Computed values

Ag4Cd2SiGeS4Se4 (Amm2)
functional: DFT-PBEsol
excess enthalpy over a mechanical mixture of Fmm2 Ag2CdSiS2Se2 and Fmm2 Ag2CdGeS2Se2: 0.768 meV atom⁻¹